| compound | case | theory | remark | result |
|---|---|---|---|---|
| amorphous InGaZnO4 (cooled at 3 K/ps) | O atom (bonded to 1 In, 1 Ga and 1 Zn; to 1 In, 1 Ga and 2 Zn without the defect; 1.93 Å from the defect) at interstitial H (charge -1; as a hydroxyl; nearest metals Ga at 2.4 Å, Ga at 2.5 Å, Zn at 2.5 Å, Ga at 2.6 Å and In at 2.7 Å) | DFT (r2SCAN) | such values missed their lab check; a learned potential made the glass; metals trap two of the electrons, and in HSE06 such forms are almost never as stable as charge +1; includes a lasting rearrangement of the glass | ¹⁷O C_Q -3.67 MHz; EFG tensor asymmetry 0.83 |
| OH-covered SiO2 (0001) surface (α-quartz model) with 9.7 silanediol-type hydroxyls per nm², counted as OH | etch step (*O)2Si(OH)2 + HF(g) + NH3(g) → (*O)SiF(OH)2 + *OH + NH3(g) (HF breaking the Si-O back bond, with NH3 as the proton's relay), 1.44 nm² surface cell | transition-state theory on ωB97M-V//r2SCAN+rVV10 with a CCSD(T) cluster correction | r2SCAN+rVV10 missed its lab check on barriers; a lower path may exist; the products lie above the transition state | log10 of the rate coefficient in s⁻¹ for crossing the activation barrier from the adsorbed state, 25 °C -14.9; log10 of the rate coefficient in s⁻¹ for crossing the activation barrier from the adsorbed state, 250 °C -3.6; log10 of the rate coefficient in s⁻¹ for crossing the activation barrier from the adsorbed state, 600 °C 2.4 |